First-principles data

r²SCAN gives Ti5Au6Al (space group Immm) a net magnetic moment μ of 0.42 μB per atom.
r²SCAN gives AgB$_3$O$_5$ (space group Pna2$_1$, orthorhombic) an incompressibility of 112 GPa.
r²SCAN gives europium calcium oxyborate (space group Cm, monoclinic) an elastic tensor component C$_{46}$ of 4.0 GPa.
r2SCAN+rVV10 predicts that NaIn$_2$NpBr$_6$ (space group R3, rhombohedral) has a Np local moment of 3.75 μB.